| Crystal | Space group | System | Method | Remark | Result |
|---|---|---|---|---|---|
| Sr3Ag2 | R-3 | neutral Sr vacancy (14-fold site), 30-atom cell | vdW-DF-C09 | - | density of states within about 0.4 eV of the Fermi level 0.645 states/eV per atom |
| pentaniobium trisilicide (Nb5Si3) | Fmmm | substitutional Mn on the Si site (Mn_Si) (site 2 of 3), 1 out of 12 | DFT-HSE06 | - | density of states within about 0.4 eV of the Fermi level 0.291 states/eV per atom; spin polarisation near the Fermi level -7.16 %; net spin moment of the cell 4.316 μB; largest spin moment on one atom 3.826 μB |
| Mg3Au2In | Pmc2_1 | - | vdW-DF2 | - | density of states within about 0.4 eV of the Fermi level 0.300 states/eV per atom |
| Hf3Ru3Ge2Si | P-62m | - | MVS | - | density of states within about 0.4 eV of the Fermi level 0.390 states/eV per atom |
| HfTa3Mn8 | P3m1 | substitutional Co on the Mn site (Co_Mn) (site 4 of 4), with 12.5% cobalt | AM05 | - | density of states within about 0.4 eV of the Fermi level 1.343 states/eV per atom |
| Mg2YIn3 | C2/m | substitutional Sn on the In site (Sn_In) (next to 4 In, 4 Mg and 4 Y), 1 out of 18 | HISS | - | density of states within about 0.4 eV of the Fermi level 0.325 states/eV per atom |
| Sr3NbTi2O9 | P-3m1 | - | GAM | - | density of states within about 0.4 eV of the Fermi level 0.220 states/eV per atom |
| Hf6GaSb2 | P-62m | substitutional Pb on the Sb site (Pb_Sb), 1 out of 6 | DFT-r2SCAN | - | density of states within about 0.4 eV of the Fermi level 0.369 states/eV per atom |
| B2 NiMn | Pm-3m | substitutional Co on the Mn site (Co_Mn), 1 out of 16 | DFT-r2SCAN | - | density of states within about 0.4 eV of the Fermi level 0.525 states/eV per atom; spin polarisation near the Fermi level -40.88 %; net spin moment of the cell 73.96 μB; largest spin moment on one atom 3.841 μB |
| CaY3In8 | R3m | - | mBEEF | - | density of states within about 0.4 eV of the Fermi level 0.518 states/eV per atom |
| Sc3Zr | P-6m2 | Nb substituting for Zr, 1 in 9 | DFT-PBEsol | - | density of states within about 0.4 eV of the Fermi level 1.575 states/eV per atom |
| Y5Ni2Te | Fmmm | substitutional Se on the Te site (Se_Te), 1 out of 4 | DFT-r2SCAN | - | density of states within about 0.4 eV of the Fermi level 0.865 states/eV per atom |
| Ba3Sr | P-6m2 | - | DFT-PBEsol | - | density of states within about 0.4 eV of the Fermi level 1.628 states/eV per atom |
| La2NiN2 | I4/mmm | substitutional C on the N site (C_N), 1 out of 10 | rev-vdW-DF2+U | doubtful: the average over energy may be far from the value at the Fermi level itself, and can even change the other way | density of states within about 0.4 eV of the Fermi level 0.324 states/eV per atom |
| TiPt3Si6 | P3m1 | neutral Si vacancy (site 5 of 6), 30-atom cell | MS1 | - | density of states within about 0.4 eV of the Fermi level 0.371 states/eV per atom |
| ScAg2In | Fm-3m | - | DFT-r2SCAN | - | density of states within about 0.4 eV of the Fermi level 0.370 states/eV per atom |
| YSc2AlC | P4/mmm | - | DFT-r2SCAN | doubtful: the average over energy may be far from the value at the Fermi level itself, and can even change the other way | density of states within about 0.4 eV of the Fermi level 0.294 states/eV per atom |
| Co7Pt | Fm-3m | substitutional Cu on the Pt site (Cu_Pt), 1 out of 4 | DFT-PBEsol | - | density of states within about 0.4 eV of the Fermi level 1.134 states/eV per atom; spin polarisation near the Fermi level -63.36 %; net spin moment of the cell 47.64 μB; largest spin moment on one atom 1.784 μB |
| CaTaAs2 | R-3m | - | DFT-PBEsol | - | density of states within about 0.4 eV of the Fermi level 0.438 states/eV per atom |
| Zr2PtGe2 | P4/mbm | neutral missing Pt atom (V_Pt), 30-atom supercell | HISS | doubtful: the average over energy may be far from the value at the Fermi level itself, and can even change the other way | density of states within about 0.4 eV of the Fermi level 0.354 states/eV per atom |
| HfRhNi4 | F-43m | substitutional Mn on the Rh site (Mn_Rh), 1 out of 4 | DFT-PBEsol | - | density of states within about 0.4 eV of the Fermi level 1.140 states/eV per atom; spin polarisation near the Fermi level -18.81 %; net spin moment of the cell 8.235 μB; largest spin moment on one atom 3.756 μB |
| molybdenum diarsenide (MoAs2) | C2/m | substitutional Si on the Mo site (Si_Mo), 1 out of 12 | DFT (LDA) | - | density of states within about 0.4 eV of the Fermi level 0.428 states/eV per atom |
| Zr3Co2Ga4 | P-6 | - | mBEEF | - | density of states within about 0.4 eV of the Fermi level 0.517 states/eV per atom |
| Ba2Ga3Si | Fmmm | - | SCAN+rVV10 | - | density of states within about 0.4 eV of the Fermi level 0.448 states/eV per atom |
| In6BiSb2Se3 | C2/m | - | DFT (LDA) | - | density of states within about 0.4 eV of the Fermi level 0.331 states/eV per atom |
| La5Cu2Bi | I4/mcm | - | mTASK | - | density of states within about 0.4 eV of the Fermi level 0.864 states/eV per atom |
| SnSi15 | P3m1 | - | DFT-PBEsol | - | density of states within about 0.4 eV of the Fermi level 0.079 states/eV per atom |
| CoCu5Sn6 | R-3 | - | DFT-HSE06 | - | density of states within about 0.4 eV of the Fermi level 0.338 states/eV per atom |
| Co6BGe2 | P-62m | neutral B-on-Ge antisite, 27-atom cell | DFT-PBEsol | - | density of states within about 0.4 eV of the Fermi level 1.141 states/eV per atom; spin polarisation near the Fermi level -51.99 %; net spin moment of the cell 16.99 μB; largest spin moment on one atom 1.133 μB |
| AgLiMnAsTe4 | I-4 | - | DFT-r2SCAN | - | density of states within about 0.4 eV of the Fermi level 0.235 states/eV per atom; spin polarisation near the Fermi level 14.33 %; largest spin moment on one atom 4.229 μB; energy of mixing from AgLi2AsTe4 and AgMn2AsTe4 in the I-42m structure -22.72 meV/atom |
| ZrNbTaAu2 | Cmcm | - | DFT-r2SCAN | - | density of states within about 0.4 eV of the Fermi level 0.683 states/eV per atom; energy of mixing from Nb2TaAu2 and Zr2TaAu2 in the I4/mmm structure -8.429 meV/atom |
| Zr2Fe3Ge | P6_3/mmc | neutral missing Zr atom (V_Zr), 36-atom supercell | DFT-r2SCAN | - | density of states within about 0.4 eV of the Fermi level 0.560 states/eV per atom; spin polarisation near the Fermi level -16.27 %; net spin moment of the cell 29.69 μB; largest spin moment on one atom 2.413 μB |